r²SCAN+rVV10 gives one N2 molecule in amorphous SiO_x (x = 1.75) in a supercell of composition Si<sub>40</sub>O<sub>70</sub> (at rest in the deepest energy well of a single cell, centered 3.17 Å from the closest atom of the undisturbed matrix, with a closest contact of 3.17 Å between N and O) (remark: the glass is a bond-switching model) a net charge of the molecule from Bader analysis of -0.01 e, a molecular bond distance d<sub>mol</sub> of 1.112 Å, a largest shift in position of a host atom of 0.03 Å and a strain energy E<sub>strain</sub> of the host glass of 0.00 eV. r2SCAN predicts that an O atom (bonded to 3 In and 1 Zn; 3.29 Å from the defect) at an O vacancy with one H 2.6 Å away (charge -1; as H on metal; the missing O was bonded to 1 In, 1 Ga and 2 Zn; the metals nearest to the vacant site are Ga at 1.6 Å, In at 1.7 Å, Zn at 2.2 Å, Zn at 2.3 Å and Zn at 3.6 Å) in amorphous In-Ga-Zn oxide (In:Ga:Zn = 2:1:1) (remark: such values missed their lab check; a learned potential made the glass; metals trap two of the electrons, and in HSE06 such forms are almost never as stable as charge +1) has a ¹⁷O C_Q of -2.42 MHz and an EFG asymmetry parameter η of 0.69. ωB97M-V/SMD//B3LYP-D4 gives the wet-etch step in which HCl in water breaks the Al-N bond of the AlN cluster model AlCl2(H2O)-NH2 (3 further explicit waters, etchant at 1 mol/L, its parts already together, a path on which the metal first binds the new group) (remark: this method missed its lab check; includes the metal's uptake of water; the metal may hold too few waters) a complexation free energy at 25 °C (reactant complex minus separated reactants) of -48.8 kJ mol⁻¹, a ΔG‡(TS1) vs. separated reactants (Al–Cl formation, 25 °C) of -5.0 kJ mol⁻¹, a G(intermediate) − G(separated reactants) at 25 °C (bond intact, new non-aqua ligand on the metal) of -25.6 kJ mol⁻¹, a Gibbs free energy of TS2 (Al–N bond cleavage with H transfer) relative to the separated reactants at 25 °C of 35.0 kJ mol⁻¹ and a ΔG<sub>PC</sub> relative to isolated reactants (T = 25 °C) of -23.9 kJ mol⁻¹. transition-state theory on r²SCAN+rVV10 gives a single Sb adatom at an A step (with a square microfacet) of Re(0001) (remark: this method missed its lab check on barriers; only a scale, as the barrier is under 3 kT) a k<sub>terrace</sub> per path for hopping (T = 100 °C) of 1.1e+11 s⁻¹, a k<sub>terrace</sub> per path for hopping (T = 250 °C) of 2.2e+11 s⁻¹ and a k<sub>terrace</sub> per path for hopping (T = 400 °C) of 3.3e+11 s⁻¹. transition-state theory with Eckart tunneling on PBE0-D3(BJ)//ωB97X-D3(BJ) predicts that the gas-phase reaction of Sn(N(CH<sub>3</sub>)<sub>2</sub>)4 with Si<sub>2</sub>H<sub>6</sub> to form Sn(N(CH<sub>3</sub>)<sub>2</sub>)3(SiH<sub>3</sub>) and SiH<sub>3</sub>N(CH<sub>3</sub>)<sub>2</sub> (remark: not checked against measurements) has a log10(k<sub>∞</sub>/cm³ molecule⁻¹ s⁻¹) at 100 °C of -26.5, a log10(k<sub>∞</sub>/cm³ molecule⁻¹ s⁻¹) at 200 °C of -24.2, a log10(k<sub>∞</sub>/cm³ molecule⁻¹ s⁻¹) at 300 °C of -22.7 and a log10(k<sub>∞</sub>/cm³ molecule⁻¹ s⁻¹) at 400 °C of -21.6. r2SCAN predicts that Si-site Zr neighboring an O self-interstitial in α-quartz SiO<sub>2</sub> (N↑ − N↓ equivalent to 1 μB at q = -1 and 0 μB at q = -2, higher-lying local minimum at q = -2) has a mass-weighted displacement ΔQ between charge states -1 and -2 of 12.43 amu^½ Å and a largest atom displacement on changing charge state, -1/-2 of 2.18 Å. r²SCAN-D4//ωB97X-D3(BJ) gives the reactant complex of the gas-phase ligand exchange TaH3Cp2 + AlH3 → TaH4Cp + AlH2Cp (calculated as a singlet) (remark: not checked against measurements) an enthalpy relative to the separated reactants at 298 K of -92.4 kJ mol⁻¹. DD-RSH-CAM gives interstitial Pd in 3R-MoS2 in R3m (remark: a lower state may be missing; a further charge may be stable; this method missed its lab check) a single stable charge state of the dopant of 0.00 e. rev-vdW-DF2 predicts that Sb_Si in the outermost plane of the mixed Si/Ti-terminated C54-TiSi<sub>2</sub>(131) surface (crystal axes a, b, c in order of increasing length) (remark: this method missed its lab check on pure metals) has a reaction energy of Sb-for-Si substitution by SbH<sub>3</sub> gas, with 3/2 H<sub>2</sub>(g) and solid Si as by-products of -1.91 eV and an E<sub>seg</sub> (vs. equivalent site 4.6 Å deep, negative when this site is preferred) of -1.51 eV. ωB97X-D3(BJ) predicts that gaseous Co(CH3N(CH3)NH)Cl has a dipole moment μ of 5.69 D. r2SCAN gives an O atom (bonded to 4 In; to 3 In without the defect; 3.90 Å from the defect) at an O vacancy (charge +2; the missing O was bonded to 3 In and 1 Zn; nearest metals Zn at 1.3 Å, In at 2.3 Å, In at 2.4 Å, In at 2.9 Å and Zn at 3.2 Å) in amorphous In-Zn oxide (In:Zn = 5:1) (remark: such values missed their lab check; a learned potential made the glass; includes a lasting rearrangement of the glass; the sign means little, as η is near 1) a ¹⁷O C_Q of 2.31 MHz and an EFG asymmetry parameter η of 0.96. r²SCAN+rVV10 predicts that adsorbed HBr on fluorinated bixbyite-phase Y<sub>2</sub>O<sub>3</sub>(111) with an F density of 9.3 nm⁻² (coverage 0.52 × 10¹⁴ cm⁻², molecular state) (remark: partly dissociated, with a bond stretched by over 18%; one of several forms of this termination; at best metastable, as a reacted form is lower in r2SCAN+rVV10; a bond of the surface opens) has an E<sub>def</sub>(surface) of 0.59 eV, a deformation energy of the adsorbate of 0.63 eV, an adsorbate-slab interaction energy, excluding deformation energies of -1.79 eV, a dispersion component of the adsorption energy from the nonlocal correlation functional of -0.17 eV, an adsorption-induced change in zero-point energy of 0.05 eV and a top harmonic vibrational wavenumber of the adsorbate of 1339 cm⁻¹. LAK ΔSCF on r²SCAN geometries predicts that an O atom (neighbours Ga at 1.91 Å (which has 4 O), Zn at 1.96 Å (4 O), Zn at 1.99 Å (4 O), Ga at 2.06 Å (4 O); 2.86 Å from the defect) at interstitial H (charge -1; as H on metal; nearest metals Ga at 1.6 Å, Zn at 2.1 Å, Ga at 2.3 Å, Ga at 2.9 Å and Ga at 3.1 Å) in amorphous gallium-zinc oxide (2:1 Ga:Zn) (remark: not checked against measurements; a learned potential made the glass; usually not the lowest form at this charge; includes a lasting rearrangement of the glass; without the cell's charged background, about 0.2 eV higher per unit of positive charge) has an O 1s core-level binding energy shift relative to the O average in the defect-free film of -0.11 eV. r²SCAN on HSE06 geometries gives Hf-site Nb neighboring O-site S in monoclinic HfO<sub>2</sub> in P2<sub>1</sub>/c (charge -1, spin 1, on the O site with 3 Hf at a mean 2.08 Å, about C1 symmetry, nucleus: Nb with 6 O at 2.16 to 2.25 Å and 1 S at 2.34 Å, part of the defect and with the most spin) (remark: transition-metal guests' couplings missed their lab check; much of the isotropic part may be the PAW potential's error; the PAW potential put a test molecule's isotropic part far off; the orbital term is left out, and may be large; in a test radical the isotropic part was over 25% off the all-electron value) an isotropic part of the ⁹³Nb hyperfine tensor of -223 MHz. HSE06 predicts that V_As + Cl near the Al<sub>2</sub>O<sub>3</sub>/In<sub>0.5</sub>Ga<sub>0.5</sub>As(001) interface with cation termination (interface 1 (cation-terminated upper (001) face of In<sub>0.5</sub>Ga<sub>0.5</sub>As under Al<sub>2</sub>O<sub>3</sub>), 2.0 Å into In<sub>0.5</sub>Ga<sub>0.5</sub>As) (remark: one site in one model; a metastable level; this method missed its lab check) has an E<sub>t</sub> − E<sub>v</sub> (+1/0), In<sub>0.5</sub>Ga<sub>0.5</sub>As of 0.34 eV. HSE06 gives Al-site B neighboring an interstitial H atom in AlN (N↑ − N↓ equivalent to 1 μB at q = 0 and 0 μB at q = -1, higher-lying local minimum at q = 0) (remark: one charge is never the lowest (negative U); such energies were too low in their lab check) a vertical emission energy for recombination of a conduction band electron with the defect in charge state 0 of 2.86 eV, a vertical photoionisation energy for electron release from charge state -1 of 4.54 eV, a vertical PL energy, valence band hole captured by the defect at q = -1 of 1.06 eV and a vertical optical transition energy for hole ionization at q = 0 of 2.73 eV.